Compound & Case & Method & Remark & Result \\
\hline
the reaction AlH3(N(CH3)3)* → AlH3* + N(CH3)3* on Al-terminated RuAl(100) precovered with 14.9 Al per nm² & 1.07 nm² cell & harmonic transition-state theory on r²SCAN+rVV10//rev-vdW-DF2 & the same calculation in rev-vdW-DF2 missed its lab check on clean surfaces' barriers; the barrier may be far too high, as the path may not begin at the reactant's lowest pose; the layer is metastable; only an estimate, as no saddle converged; may be too fast, as any rise to the separated fragments isn't counted & log10 of the reactive sticking probability at 300 °C 0.0 \\
reaction Rh(C2H4)2(Cp)* → Rh(cyclo[CCHCHCHCH])(C2H4)2* + H* on Rh(111) precovered with 1.3 (Cp) per nm² & A = 1.57 nm² & harmonic transition-state theory on RPBE//rev-vdW-DF2 & any barrier to entering the layer is left out; may be too fast, as any rise to the separated fragments isn't counted & common logarithm of the reaction probability per surface collision from the gas phase at 300 °C, layer blocking not included -13.6 \\
the reaction C2H4* → CH2CH* + H* on Ir(111) precovered with 3.9 C per nm² & 1.03 nm² cell & harmonic transition-state theory on optB88-vdW//rev-vdW-DF2 & the same calculation in rev-vdW-DF2 missed its lab check on clean surfaces' barriers; the search may have missed a lower arrangement of the layer; any barrier to entering the layer is left out & common logarithm of the reaction probability per surface collision from the gas phase at 300 °C, layer blocking not included -0.1 \\
reaction Mo((CH3)3CN)2(N(CH3)2)2* → Mo(CH3C(CH2)(CH3)N)((CH3)3CN)(N(CH3)2)2* + H* on Mo(110) precovered with 11.4 Si per nm² & A = 1.75 nm² & harmonic transition-state theory on RPBE//rev-vdW-DF2 & may be too fast, as any rise to the separated fragments isn't counted & log10 of the reactive sticking probability at 300 °C -34.0 \\